First-principles data

When CaF2-type NiSi2 (110) (11.5 Å film) is calculated with GGA-PBEsol, the density of states within about 0.2 eV of the Fermi level is 0.265 states/eV per atom.
We ran r²SCAN on monoclinic FeTi2S4 (001) (C2/m) (5.1 Å film) and found that its density of states within about 0.2 eV of the Fermi level is 0.608 states/eV per atom.